Calculated properties

r2SCAN+rVV10 gives V₂SnBr₆ in P312 a largest atomic moment of 2.50 μB, a magnetisation of 0.00 T and a lead of parallel spins over the best other order of -108 meV per magnetic atom. DFT-r2SCAN predicts that OsNiLa₂O₆ in P2₁/c has a largest atomic moment of 1.58 μB, a magnetisation of 0.00 T and a lead of parallel spins over the best other order of -45 meV per magnetic atom. DFT-r2SCAN gives NiTiB₃ in Cmcm (remark: the magnetic order is undecided) a largest atomic moment of 0.23 μB, a magnetisation of 0.09 T, a size of the spin polarisation at Fermi level of 20 % and a lead of parallel spins over the best other order of 1 meV per magnetic atom. r2SCAN+rVV10 predicts that VAg₆Cl₈ in Fm3̄m (remark: the magnetic order is undecided) has a largest atomic moment of 2.49 μB, a magnetisation of 0.00 T and a lead of parallel spins over the best other order of 0.0 meV per magnetic atom. r2SCAN+rVV10 gives In₁₄EuSiTe₈Se₁₆ in P1 (remark: the magnetic order is undecided) a largest atomic moment of 6.85 μB, a magnetisation of 0.06 T and a lead of parallel spins over the best other order of 0.0 meV per magnetic atom. DFT-r2SCAN gives Al₁₅Ni₈SiO₃₂ in Cmm2 (remark: the magnetic order is undecided) a largest atomic moment of 1.63 μB, a magnetisation of 0.16 T, a size of the spin polarisation at Fermi level of 97 % and a lead of parallel spins over the best other order of -5 meV per magnetic atom. r2SCAN+U gives Ga₃Ni₈LiO₁₆ in Pm a largest atomic moment of 1.79 μB, a magnetisation of 0.26 T, a size of the spin polarisation at Fermi level of 100 % and a lead of parallel spins over the best other order of -34 meV per magnetic atom. r2SCAN+U predicts that Sr₂CuAs₂O₈ in C2/m has a largest atomic moment of 0.71 μB, a magnetisation of 0.00 T and a lead of parallel spins over the best other order of -10 meV per magnetic atom. DFT-r2SCAN predicts that Ti₄BaN₄ in Cmmm (remark: the magnetic order is undecided) has a largest atomic moment of 0.14 μB, a magnetisation of 0.03 T, a size of the spin polarisation at Fermi level of 11 % and a lead of parallel spins over the best other order of 0.3 meV per magnetic atom. DFT-r2SCAN gives Co₄Ca₇Na₅N₁₂ in Pm a largest atomic moment of 1.66 μB, a magnetisation of 0.00 T and a lead of parallel spins over the best other order of -23 meV per magnetic atom. DFT-r2SCAN gives RhCoGe₂ in Pmn2₁ a largest atomic moment of 0.96 μB, a magnetisation of 0.00 T, a size of the spin polarisation at Fermi level of 0.00 % and a lead of parallel spins over the best other order of -24 meV per magnetic atom. DFT-r2SCAN predicts that VFe5CoPd in P4/mmm has a largest atomic moment of 3.03 μB, a magnetisation of 0.00 T and a size of the spin polarisation at Fermi level of 0.00 %. DFT-r2SCAN gives Ga₂CoFe₅ in Pbam a largest atomic moment of 2.72 μB, a magnetisation of 1.72 T, a size of the spin polarisation at Fermi level of 1 % and a lead of parallel spins over the best other order of 135 meV per magnetic atom. DFT-HSE06 predicts that V₂Al₂O₇ in C2/c (remark: the magnetic order is undecided) has a largest atomic moment of 0.73 μB, a magnetisation of 0.19 T and a lead of parallel spins over the best other order of -1 meV per magnetic atom. r2SCAN+U gives AuFeO₃ in Pnma a largest atomic moment of 3.79 μB and a lead of parallel spins over the best other order of -195 meV per magnetic atom. DFT-r2SCAN gives Na₆TiO₈ in P2₁/m (remark: the magnetic order is undecided) a largest atomic moment of 0.31 μB, a magnetisation of 0.11 T and a lead of parallel spins over the best other order of 0.0 meV per magnetic atom. r2SCAN+rVV10 predicts that Sc5Se6S2 in P21 (remark: the magnetic order is undecided) has a largest atomic moment of 0.15 μB, a magnetisation of 0.00 T, a size of the spin polarisation at Fermi level of 2 % and a lead of parallel spins over the best other order of 0.0 meV per magnetic atom. DFT-r2SCAN predicts that TaMnN₂ in Cmcm has a largest atomic moment of 3.44 μB, a magnetisation of 0.00 T, a size of the spin polarisation at Fermi level of 0.00 % and a lead of parallel spins over the best other order of -47 meV per magnetic atom. r2SCAN+rVV10 gives cubic FeVSb a largest atomic moment of 1.57 μB, a magnetisation of 0.00 T and a size of the spin polarisation at Fermi level of 100 %. DFT-r2SCAN gives NbHf₆GdO₁₆ in P1 (remark: the magnetic order is undecided) a largest atomic moment of 6.82 μB, a magnetisation of 0.29 T and a lead of parallel spins over the best other order of 0.0 meV per magnetic atom. DFT-r2SCAN gives Ti₂InOTe₂ in P4/mmm a largest atomic moment of 0.65 μB, a magnetisation of 0.00 T, a size of the spin polarisation at Fermi level of 0.00 % and a lead of parallel spins over the best other order of -50 meV per magnetic atom. DFT-r2SCAN predicts that SrCaY2Co2Ru2Si4 in P4mm (remark: the magnetic order is undecided) has a largest atomic moment of 0.82 μB, a magnetisation of 0.00 T, a size of the spin polarisation at Fermi level of 0.00 % and a lead of parallel spins over the best other order of 0.0 meV per magnetic atom. DFT-r2SCAN gives AlPt₈IrCo₄Fe₂ in P4/mmm (remark: the magnetic order is undecided) a largest atomic moment of 3.41 μB, a magnetisation of 0.00 T, a size of the spin polarisation at Fermi level of 0.00 % and a lead of parallel spins over the best other order of -1 meV per magnetic atom. r2SCAN+U predicts that ReCu₃Ba₄O₁₂ in I4/mmm (remark: the magnetic order is undecided) has a largest atomic moment of 0.72 μB, a magnetisation of 0.09 T and a size of the spin polarisation at Fermi level of 100 %.